Calculated properties

- intermetallic Co7Al (Im-3m, cubic): r2SCAN formation energy -0.12 eV/atom
- brezinaite (Cr3S4): r2SCAN formation energy -0.98 eV/atom [lab value: formation enthalpy = -599.2 kJ/mol (brezinaite, 298.15 K)]